DFT results

BiGaTeO6 [P312], Sb on Te's site by DFT-HSE06 → transition level above valence band (0/-1) 0.01 eV, transition level below conduction band (0/-1) 3.57 eV
wurtzite gallium(III) nitride, In–F complex (In_Ga–F_i) by DFT-HSE06 (remark: In_Ga–F_i(+1) is lower with its parts further apart; In_Ga–F_i can rearrange into a lower defect; the host may rearrange around In_Ga–F_i(+1)) → transition level above valence band (+1/-1) 0.55 eV, transition level below conduction band (+1/-1) 2.64 eV
defect chalcopyrite HgAl2Se4 [I-4], Al vacancy, site 2b at 0 0 0.5 by r2SCAN with HSE06 band edges (remark: further charges may be stable) → transition level above valence band (-2/-3) 1.92 eV, transition level below conduction band (-2/-3) 0.49 eV
B1 yttrium mononitride, C atom occupying a N lattice site (C_N) by DFT-HSE06 → transition level above valence band (+1/0) 0.25 eV, transition level below conduction band (+1/0) 0.84 eV, transition level above valence band (0/-1) 0.69 eV, transition level below conduction band (0/-1) 0.41 eV